First-principles data

TiRhPtAl (I-4m2) | r²SCAN-L | calculated Eg 0.00 eV